Crystal	Symmetry	System	Method	Remark	Result	expt.
ilmenite-type zinc metagermanate	R-3, rhombohedral	-	LDA	-	hole mass (harmonic mean over directions) 2.263 m_e	-
Cl6PtSr	R-3m, rhombohedral	-	GGA-PBEsol	doubtful	hole mass (harmonic mean over directions) 2.834 m_e	-
carbon dioxide (CO2)	Cmce, orthorhombic	-	r²SCAN	-	hole mass (harmonic mean over directions) 2.698 m_e	-
B4CCl6O	R3m, rhombohedral	-	optB88-vdW	-	hole mass (harmonic mean over directions) 4.825 m_e	-
Na2O4PTl	I-42m, tetragonal	-	optPBE-vdW	-	hole mass (harmonic mean over directions) 0.940 m_e	-
Cu2GePbS2Se2	C2, monoclinic	-	TASK	-	hole mass (harmonic mean over directions) 0.788 m_e	-
lithium monouranate (Li2UO4)	I4/mmm, tetragonal	-	r²SCAN	-	hole mass (harmonic mean over directions) 3.327 m_e	-
manganese monosulfide (MnS)	R-3m, rhombohedral	lattice parameters set to MnSe values	LDA	-	hole mass (harmonic mean over directions) 0.336 m_e; largest spin moment on one atom 4.571 μB	unstrained MnS (α, Fm-3m): ordered moment 5 μB (for Mn, low temperature, neutron diffraction)
As3Na2Pb4Rb2Sb	Cm, monoclinic	biaxially strained by +1% in the (001) plane	GGA-PBEsol	doubtful: the gap is so narrow that the bands may be inverted	hole mass (harmonic mean over directions) 0.411 m_e	-
C6H4S4	P-1, triclinic	at p = 1.5 GPa	rVV10	-	hole mass (harmonic mean over directions) 2.030 m_e	-
monoclinic benzene (C6H6)	P21/c	at 1.5 GPa	GLLB-SC	doubtful	hole mass (harmonic mean over directions) 3.022 m_e	-
GeO5Sc2Sn	P3m1, trigonal	-	rev-vdW-DF2	doubtful: the gap is so narrow that the bands may be inverted	hole mass (harmonic mean over directions) 0.274 m_e	-
alpha-tungstic oxide	P4/nmm, tetragonal	-	GGA-PBEsol	doubtful	hole mass (harmonic mean over directions) 1.650 m_e	-
CIN	R3m	-	rVV10	-	hole mass (harmonic mean over directions) 2.121 m_e	-
C5H13Cl3N2Cd	P21, monoclinic	lattice parameters set to C5H13Cl3N2Zn values	r²SCAN+D3(BJ)	-	hole mass (harmonic mean over directions) 2.824 m_e	-
As8GeMg4Sn3	P1, triclinic	uniaxial strain ε = +2% along [001]	GGA-PBEsol	-	hole mass (harmonic mean over directions) 0.159 m_e; energy relative to the unstrained cell 1.733 meV/atom; uniaxial stress, positive in tension 1.071 GPa	-
Li2HgGeTe2S2	C2	-	GGA-PBEsol	doubtful	hole mass (harmonic mean over directions) 0.323 m_e	-
In4GaP2As3	Cm	-	r²SCAN	-	hole mass (harmonic mean over directions) 0.092 m_e	-
Ag2GaS4Sc	I-42m, tetragonal	-	MVS	doubtful	hole mass (harmonic mean over directions) 1.306 m_e	-
GeN2Na2	C2/m, monoclinic	-	LDA	doubtful	hole mass (harmonic mean over directions) 1.775 m_e	-
PbFCl-type bismuthyl bromide	-	-	TASK	-	hole mass (harmonic mean over directions) 1.095 m_e	-
In3N7Sc4	I4/mmm, tetragonal	biaxially strained by +0.5% in the (001) plane	GGA-PBEsol	-	hole mass (harmonic mean over directions) 0.492 m_e; energy relative to the unstrained cell 0.597 meV/atom; mean in-plane stress, positive in tension 1.776 GPa	-
C5H3I2N	Fmm2, orthorhombic	at p = 3 GPa	rVV10	-	hole mass (harmonic mean over directions) 0.755 m_e	-
HgCN2	P21/c	at 8 GPa	rev-vdW-DF2	-	hole mass (harmonic mean over directions) 1.349 m_e	-